Computed values

compound	space group	functional	remark	result	measured
Rh3In5GaTe	#42	RPBE	+0.64 eV and +0.47 eV on other faces	adsorption energy of atomic oxygen at the GGA-RPBE level 0.72 eV	-
Pb2NbSe2	#160	r²SCAN+rVV10	-	magnetization M 0.00 Bohr magnetons per atom	-
RuGa2	#70	DFT-HSE06	-	theoretical bandgap 0.57 eV	band gap 0.42 eV (thermal gap)
NASICON-type TlTi2(PO4)3	-	DFT-HSE06	-	enthalpy of formation -2.57 eV per atom	-